We ran PBEsol, at the ground state's structure on melilite-type Be2Gd2GeO7 and found that its estimated depth of the Ce³⁺ 5d level below the conduction band edge is 0.23 eV.
When Y2O2(O2) (C2/m) is calculated with PBEsol, at the ground state's structure, the estimated depth of the Ce³⁺ 5d level below the conduction band edge is 0.36 eV.
When orthorhombic Y3O4Br (Cmcm) is calculated with PBEsol, at the ground state's structure, the estimated depth of the Ce³⁺ 5d level below the conduction band edge is 0.18 eV.
When monoclinic ZrGd2O5 (P21/c) is calculated with r2SCAN+U, at the ground state's structure, the estimated depth of the Ce³⁺ 5d level below the conduction band edge is 0.31 eV.